Computed values

Crystal	Symmetry	System	Method	Remark	Result
Pd interstitial in a-Si3N4	-	charge 0, mean over cells	DD-PBE0 on r²SCAN geometries	not checked against measurements; a learned potential made the glass; the guest binds to a flaw of the glass in some cells; the glass settles at the lowest site, which raises the barrier	migration barrier over 10 Å from the lowest-energy site 2.68 eV
RuSi	Pm-3m	Co dopant on a Ru site	RPBE on r²SCAN geometries	a structure wasn't relaxed in its final electronic state	Co site moment, m(Co) 0 Bohr magnetons
RP-type layered perovskite Ba5Sn4O13	-	stress-free, space group I4/mmm, the ideal Ruddlesden-Popper cell's axes a ≤ b	PBEsol on r²SCAN+rVV10 geometries	not checked against measurements	mean Born effective charge Z*aa of Ba 2.71 e; ⟨Z*bb⟩ of Ba 2.71 e; Born effective charge along c averaged over all Ba ions 2.85 e; mean Born effective charge Z*aa of Sn 4.44 e; ⟨Z*bb⟩ of Sn 4.44 e; Born effective charge along c averaged over all Sn ions 4.15 e
bare Mo(110)	-	one impact of a neutral 5 eV F atom, incident along the normal, on a line that passes 0.87 Å from Mo at the top and 0.84 Å from Mo 2.1 Å below the top, slab at 0 K, depths below the host's highest atom, negative above it	r²SCAN molecular dynamics	one trajectory, not a mean	projectile depth d(t = 39.8 fs) -1.38 angstrom; projectile depth d(t = 47.3 fs) -1.65 angstrom; projectile depth d(t = 137.6 fs) -1.36 angstrom; projectile depth d(t = 261.5 fs) -2.50 angstrom; projectile depth d(t = 396.2 fs) -1.96 angstrom; projectile depth d(t = 596.7 fs) -1.79 angstrom
Mo(110)/m-HfO2(010)/Mo(110) MIM stack	-	O atom (bonded to 4 Hf at 2.09 to 2.21 Å; 2.6 Å from the defect's centre; 4.0 Å into the monoclinic HfO2(010) from the electrode's outer plane) at interstitial O (1.5 Å outside the electrode's outer plane) in a stack	r2SCAN meta-GGA	one small model of the interface	topological (Bader) charge of O in the ground state -1.38 e; increase in electron population on the core-hole atom from states within about 1 eV of the Fermi energy 0.00
ordered Hf0.5Zr0.5O2	Pc	F dopant on an O site complexed with a Mg dopant on a Hf site, polar orthorhombic phase, Hf and Zr in alternate (001) planes, charge 0, spin 1/2, on the O site with 1 Hf and 2 Zr at a mean 2.11 Å, about C1 symmetry, nucleus: O with 1 Mg at 2.10 Å, 1 Hf at 2.26 Å and 1 Zr at 2.27 Å, with the most spin	HSE06 hybrid DFT	this charge is never the stable one	isotropic hyperfine interaction with the oxygen-17 nucleus -46.6 MHz; uniaxial hyperfine constant b of the oxygen-17 nucleus (A∥ = a + 2b) -126 MHz; quadrupolar coupling constant χ of oxygen-17 -14.5 MHz; quadrupole asymmetry parameter 0.04; atomic spin population (Voronoi partitioning) 0.848 electrons; Ns↑ − Ns↓ in the atom's PAW sphere 0.012 electrons
4H-SiC	-	Cl dopant on a C site complexed with a Sc dopant on a Si site, 4H polytype, charge -1, spin 1/2, on the hexagonal site of C and the quasi-cubic site of Si, about C1 symmetry, nucleus: Sc with 3 C at 2.06 to 2.14 Å and 1 Cl at 2.33 Å, part of the defect, 3.7 Å from the atom with the most spin	PBEsol on HSE06 geometries	-	atomic spin population (Voronoi partitioning) 0.012 electrons
gaseous Ni(PH3)	-	name: (phosphine)nickel	CCSD(T)//ωB97X-D3(BJ)	not checked against measurements; a large triples correction	EA (adiabatic, anion made up of loosely associated fragments) 0.08 eV
HfB2	P6/mmm	Na migration by the vacancy mechanism, on Hf's site, paired with a vacancy of Hf	PBEsol on r²SCAN geometries	not checked against measurements; may not be converged with the cell's size	impurity–vacancy binding energy (positive if attractive) -0.56 eV
surface-fluorinated bixbyite Y2O3(111) (F coverage: 3.1 atoms/nm²)	-	reaction YH2* + F* + SiH4(g) → YH3* + SiH3F(g) at a top Y atom (originally bonded to 3 O and 3 F), 1.94 nm² cell	RPBE//r²SCAN+rVV10	not checked against measurements	reaction energy of the ligand's uptake 1.20 eV
diamond cubic Si	Fd-3m	interstitial Be, charge +1, spin 1/2, about D3d symmetry, nucleus: Si with 1 Be at 2.30 Å and 4 Si at 2.35 to 2.43 Å, 2.3 Å from the atom with the most spin, mean of 6 alike	DD-PBE0 on HSE06 geometries	the isotropic part lacks core polarization	Fermi-contact hyperfine coupling a for silicon-29 6.21 MHz; b(²⁹Si) (A∥ = a + 2b) -1.25 MHz
Al–As bond cleavage in AlCl2(H2O)-AsH2 (a cluster model of AlAs) by H3PO4 in aqueous solution	-	3 further explicit waters, etchant at 1 mol/L, a path on which the metal first binds the new group	r²SCAN-D4/SMD//B3LYP-D4	this method missed its lab check; the change with temperature is unreliable; the metal has fewer neighbors than in many solids, so may react far more easily than its film; the metal may hold too few waters; ωB97M-V's barriers on metals are below measured ones	log10 of the reaction rate per bond in 1/s from the Eyring equation at 80 °C with 1 M etchant 5.3; log10 of the reaction rate per bond in 1/s from the Eyring equation at 160 °C with 1 M etchant 6.6